monoclinic Sc2InAl3Mg3O12 [No. 8], +1.5% biaxial strain in the (001) plane, other dimensions held | r2SCAN+rVV10 | calculated smallest direct gap: 4.170 eV